Ta3In2S6 (space group R32, No. 155) was studied in DFT (r2SCAN) (remark: doubtful: this method may have relaxed the cell to another structure than the given one), where its atomic volume equals 22.5 Å³ per atom.

C6H8Al2O4 (space group P-1, No. 2) (+2% uniaxial deformation along [001]) was studied in PET-OMat-S+D3(BJ) (machine-learned potential), where its atomic volume equals 9.5 Å³ per atom.